Simulation summary

3C-SiC:Zn (F-43m, [Zn] = 3.0×10²¹ cm⁻³, 6.25% of C sites), periodic charge-neutral doping, pristine r2SCAN lattice constants, SOC not included by DFT (r2SCAN) (remark: not checked against measurements; the valence band edge is ill-defined) => computed average energy above E_V of the second-lowest minority-spin defect band in the gap 1.83 eV, computed bottom of the second-lowest minority-spin impurity band in the gap above the valence band edge 1.51 eV, computed top of the second-lowest in-gap impurity band (minority spin) vs. VBM 2.12 eV, filling of the second-lowest spin-minority impurity band within the gap 16 %, Zn site projection of the second-lowest impurity band in the minority-spin gap 28 %, contribution of the neighbors of Zn to the second-lowest minority-spin impurity band in the gap 30 %
As₂Se₃ (diarsenic triselenide) in C2/m, No. 12, Er(As) center, 4i site, CN = 6 (Se), d_avg = 2.68 Å, each μ equal to that of the pure element by r2SCAN+rVV10 with HSE06 band edges (remark: the guest's 4f shell is frozen; not checked against measurements) => energy of defect formation with the Fermi level at the gap centre -4.72 eV, defect charge state q (E_F at midgap) 0.00 e
low-cristobalite SiO₂(101) carrying 4.9 single (Q³) SiOH groups per 100 Å², reaction O-AlMe2* + Me2NNH2 → O-AlMe(NHNMe2)* + CH4 (co-reactant's ligand exchange; following O-H* + AlMe3 → O-AlMe2* + CH4; the grafted Al is bonded to one O and one OH of the surface), 1.63 nm² surface cell by transition-state theory on r2SCAN+rVV10 (remark: this method missed its lab check on barriers) => log10 k for the surface reaction of the adsorbed reactant (k in s⁻¹, 100 °C) 2.9, log10 k for the surface reaction of the adsorbed reactant (k in s⁻¹, 200 °C) 4.8, log10 k for the surface reaction of the adsorbed reactant (k in s⁻¹, 300 °C) 6.0, log10 k for the surface reaction of the adsorbed reactant (k in s⁻¹, 400 °C) 6.8
wurtzite aluminium nitride, Si(Al)–O(N) center, charge +1, spin 1/2, about Cs symmetry, nucleus: N with 1 Si at 1.78 Å and 3 Al at 1.91 to 1.95 Å, 1.78 Å from the atom with the most spin by PBEsol on HSE06 geometries (remark: this charge is never the stable one) => ¹⁴N Fermi contact hyperfine constant 28.2 MHz, nitrogen-14 anisotropic hyperfine parameter (A∥ − a)/2 3.42 MHz, ¹⁴N quadrupole coupling constant e²qQ/h 0.92 MHz, atomic spin population (Voronoi partitioning) 0.078 electrons
a Ga dangling bond (backed by three As) near the interface of Al2O3 on In0.5Ga0.5As(110), 1.2 Å into the In0.5Ga0.5As from interface 1, the upper (110) face of In0.5Ga0.5As against Al2O3, total charge 0, reaction: Ga-H → bare Ga + H in a nearby bond by r2SCAN + harmonic transition-state theory (remark: one path at one site in one model; the bonds that change differ from those named; an end point may not be fully relaxed; only H's modes are counted; no tunnelling; not checked against measurements) => forward kinetic isotope effect, k_H/k_D, at 125 °C 1.8, forward kinetic isotope effect, k_H/k_D, at 400 °C 1.6
adsorbate-free Cu(111), Si atom (in SiH2; bonded to 2 H, and to 3 Cu of the surface) of the adsorbed product of the step SiH3* → SiH2* + H* (earlier: SiH4 dissociates at its bond to H), 1.14 nm⁻² coverage by RPBE ΔSCF on r2SCAN+rVV10 geometries (remark: not checked against measurements; the product may have lower forms) => shift in Si 2p3/2 core ionisation energy (binding energy plus adsorbate-free surface work function) relative to silicon attached to 4 H in SiH₄ gas -3.25 eV
Ga-on-Hf substitutional defect near the amorphous HfO₂/amorphous InGa₃Zn₂O₈ heterointerface, 6.1 Å from interface 1 in a-HfO₂, coordinated by 7 O by HISS (remark: one site in one model; shallow levels aren't counted; includes a wider rearrangement of the stack; a charge that is stable in HSE06 wasn't tried in r2SCAN) => equilibrium charge state for E_F = E_VBM of a-InGa₃Zn₂O₈ 2 e, equilibrium charge state at E_F = E_C in a-InGa₃Zn₂O₈ -1 e
gas-phase dissociative electron attachment e⁻ + S(OH)(OtBu) → S(OH)⁻ + OtBu by ωB97M-V//ωB97X-D3(BJ) (remark: not checked against measurements) => E_th (thermochemical, 0 K) 1.25 eV